Simulation summary

| formula | symmetry | system | functional | surface energy σ [J m-2] |
|---|---|---|---|---|
| Hg3Se2F2(310) slab | I213 | - | r²SCAN+rVV10 | 0.5 |
| FeCo4Ga | P3m1 | (0001) surface | r2SCAN | 2.1 |
| Cu2CdSiTeS3(010) slab | Pmn21 | - | r2SCAN | 0.3 |
| tetragonal GeS2 | I-42d | (112) surface | r²SCAN+rVV10 | 0.6 |
| CaPbAl4O8 | Imm2 | (010) surface | r2SCAN | 1.4 |
| TiCrMn | Amm2 | (211) surface | r2SCAN | 2.4 |
| Cd2MnTe3(01-14) slab | P3m1 | - | r2SCAN | 0.3 |
| ThSc2(01-12) slab | R-3m | - | r2SCAN | 1.2 |